WC predicts that ordered CdS0.5Se0.5 (space group P-4m2, tetragonal) (-1% [001] uniaxial strain) has a calculated Eg^dir of 0.670 eV.